Simulation summary

DFT-HSE06 run on Eu3RuO7 [Cmcm] finished: calculated smallest direct band-gap energy Eg,dir = 2.38 eV
DFT-HSE06 run on Fr2AgBiF6 [Fm-3m] finished: calculated smallest direct band-gap energy Eg,dir = 5.22 eV, calculated band gap with SOC = 3.85 eV, calculated lowest direct bandgap including spin-orbit interaction = 4.35 eV